Calculated properties

the reaction Ni(Cp)* → Ni* + (Cp)* on Al/Ni-terminated NiAl(110) precovered with 2.1 I per nm², 0.94 nm² cell
functional: RPBE//rev-vdW-DF2
remark: this method puts whole depositions too far uphill
reaction energy (each species adsorbed separately): 1.43 eV

uncovered Mo(110) surface, reaction Me* → CH2* + H* (ligand's decomposition on a metal; following CH4 → Me* + H), 1.12 nm² cell
functional: rev-vdW-DF2//r²SCAN+rVV10
remark: not checked against measurements
reaction energy: -0.17 eV
reaction energy (to the product, at the best site found): -0.27 eV

gas-phase reaction WO2I2 + H2 → WO2HI + HI
functional: PBE0-D3(BJ)
magnitude of the transition state's imaginary frequency: 125 cm-1
H-H distance in the transition state (breaking bond): 1.233 Å
W-I distance in the transition state (breaking bond): 3.230 Å
I-H distance in the transition state (forming bond): 1.739 Å
W-H distance in the transition state (forming bond): 1.763 Å

unsupported (100) nanosheet comprising 6 cationic layers of orthorhombic Pca21-HfO2, polar axis c, with 1 × (O replaced by 2 Cl) on each face per 25 Å² cell
functional: r²SCAN+rVV10
remark: not checked against measurements
mean bond length of Cl bound to 1 cation (at the surface): 2.39 Å
mean Bader charge of Cl bound to 1 cation (at the surface): -0.64 e
mean bond length of Cl bound to 2 cations (at the surface): 2.58 Å
mean Bader charge of Cl bound to 2 cations (at the surface): -0.66 e
mean bond length of O bound to 2 cations (at the surface): 1.93 Å
mean Bader charge of O bound to 2 cations (at the surface): -1.24 e